Simulation summary

crystal  symmetry  system  functional  remark  result
non-crystalline In–Ga–Zn oxide with [In]:[Ga]:[Zn] = 2:1:3  -  O atom (bonded to 1 In, 1 Ga and 1 Zn; 3.79 Å from the defect) at interstitial H (charge +1; as a hydroxyl; nearest metals Zn at 2.4 Å, Zn at 2.4 Å, In at 2.7 Å, In at 2.8 Å and In at 2.8 Å)  r2SCAN  not checked against measurements; a learned potential made the glass; without the cell's charged background, about 0.2 eV higher per unit of positive charge; with the core hole its sign may differ  initial-state O 1s binding-energy shift (relative to its element's mean in the defect-free film) -0.65 eV; initial-state O 1s binding-energy shift (relative to the same atom without the defect) 0.03 eV
non-crystalline In–Ga–Zn oxide with [In]:[Ga]:[Zn] = 10:1:1  -  In atom (bonded to 5 O; to 6 O without the defect; 2.36 Å from the defect) at an O vacancy (charge +2; the missing O was bonded to 3 In and 1 Zn; nearest metals Zn at 2.3 Å, In at 2.3 Å, In at 2.4 Å, In at 2.7 Å and Zn at 3.1 Å)  HSE06 on r²SCAN geometries  such values missed their lab check, which had only other elements; a learned potential made the glass  quadrupole coupling C_Q of ¹¹⁵In 382 MHz
surface reaction BHOC(CH3)(CHC(CH3)(O))_ads → acac_ads + BH_ads on Ru(0001)  -  acac: acetylacetonate  harmonic transition-state theory on rev-vdW-DF2  this method missed its lab check on barriers  log10 of the forward rate constant in s⁻¹ (200 °C) 0.1; log10 of the forward rate constant in s⁻¹ (300 °C) 2.3; log10 of the forward rate constant in s⁻¹ (400 °C) 3.9; log10 of the backward rate constant in s⁻¹ (300 °C, per site at unit coverages) 7.3
CH3NCCH2 adsorbed on Si-terminated CoSi2(111)  -  -  detailed balance with unit sticking on rev-vdW-DF2  this method missed its lab check on binding energies  log10 of the desorption rate constant in s⁻¹ (200 °C) -5.7; log10 of the desorption rate constant in s⁻¹ (300 °C) -1.5; log10 of the desorption rate constant in s⁻¹ (400 °C) 1.5
neutral Ge atom interacting with a neutral Y atom in vacuum  -  most stable electronic state found, E = 0 for the dissociated atoms  scalar-relativistic CCSD(T)  not checked against measurements; less sure, as one determinant describes the pair poorly  interaction energy (1.6 Å apart) 12.05 eV
the reaction CH2CCCCH2* → CH2CC* + CH2C* on Ru/Si-terminated CsCl-type RuSi(110)  -  -  harmonic transition-state theory on rev-vdW-DF2  this method missed its lab check on barriers  log10 of the forward rate constant in s⁻¹ (200 °C) 5.4; log10 of the forward rate constant in s⁻¹ (300 °C) 6.8; log10 of the forward rate constant in s⁻¹ (400 °C) 7.9; log10 of the backward rate constant in s⁻¹ (300 °C, per site at unit coverages) 4.2; log10 of the reaction probability per collision from the gas (300 °C) 0.0
neutral Sb atom interacting with a neutral Os atom in vacuum  -  most stable electronic state found, E = 0 for the dissociated atoms  scalar-relativistic PBE0  not checked against measurements  interaction energy (0.4 Å apart) 8414.9 eV; interaction energy (0.45 Å apart) 5835.4 eV; interaction energy (0.5 Å apart) 4181.6 eV; interaction energy (0.6 Å apart) 2302.9 eV; interaction energy (0.7 Å apart) 1321.3 eV; interaction energy (0.8 Å apart) 779.8 eV
loss of one CH3CH(CH2)CH3 ligand from Al(CH3CH(CH2)CH3)2I* to form Al(CH3CH(CH2)CH3)I* and CH3CH(CH2)CH3* on aluminum-terminated Al3Ti(110)  -  -  RPBE//rev-vdW-DF2  no saddle, as the path falls straight to the products  energy of the proposed path's top above the adsorbed reactant 0.01 eV; energy of the proposed path's top relative to the gas-phase reactant -0.02 eV
gaseous AuCl2⁺  -  triplet, cation of: gold dichloride  ωB97X-D3(BJ)  a ground state's spin is unsure  Au-Cl distance (center to ligand) 2.203 Å; Cl-Au-Cl angle 180 degrees
diamond cubic Si  Fd-3m  Mn on Si's site, charge -1, spin 2, about Cs symmetry, nucleus: Si with 4 Si at 2.33 to 2.36 Å, 3.94 Å from the atom with the most spin  r²SCAN on HSE06 geometries  may be spin-contaminated  net spin on the atom (in its Voronoi cell) 0.018 electrons
HfSi(010)  Pnma  axes: 6.9 × 3.8 × 5.2 Å  optB88-vdW//rev-vdW-DF2  not checked against measurements  surface energy 1.9 J/m2
gaseous AlI2  -  name: aluminium diiodide  ωB97X-D3(BJ)  -  Hirshfeld charge on the Al atom 0.28 e; Hirshfeld charge on each I atom -0.14 e; Hirshfeld spin population on the Al atom 0.70; Hirshfeld spin population on each I atom 0.15
β-Si3N4  -  antisite N on the Si sublattice (N(Si)), spin magnetic moments of 0 and 1 μB in charge states +1 and 0, respectively  DD-r²SCAN  a lower electronic state was found; the carrier changes its orbital on the way; such barriers missed their lab check, and real ones can be far lower  classical capture barrier from the configuration-coordinate curves (hole capture at charge 0) 0.11 eV
gaseous Si(NHtBu)2⁺  -  doublet, cation of: bis(tert-butylamido)silicon  ωB97X-D3(BJ)  -  Hirshfeld charge on the Si atom 0.57 e; Hirshfeld charge on each tert-butylamido ligand 0.21 e; Hirshfeld spin population on the Si atom 0.67; Hirshfeld spin population on each tert-butylamido ligand 0.17
vacuum-separated ZrO2 (100) slab containing 6 cation planes and constructed from the antipolar orthorhombic structure (space group Pbca)  -  orientation given for a 10.1 × 5.3 × 5.1 Å bulk cell, each surface carrying 2 adsorbed H2O per 27 Å²  one-shot HSE06 on r²SCAN+rVV10 orbitals and geometries  not checked against measurements; sensitive to the arrangement of H; the k-mesh can miss a band edge  ionisation energy (mean of both faces) 8.12 eV; electron affinity (mean of both faces) 2.38 eV; calculated band gap (counting any surface states) 5.7 eV
the gas-phase ligand exchange ZrCl4 + AlI3 → ZrCl3I + AlClI2  -  -  ωB97M-V//ωB97X-D3(BJ)  not checked against measurements  reaction enthalpy at 298 K 4.7 kJ/mol; Gibbs energy of reaction at 100 °C and 1 bar -2.8 kJ/mol; Gibbs energy of reaction at 200 °C and 1 bar -4.7 kJ/mol; Gibbs energy of reaction at 300 °C and 1 bar -6.7 kJ/mol; Gibbs energy of reaction at 400 °C and 1 bar -8.6 kJ/mol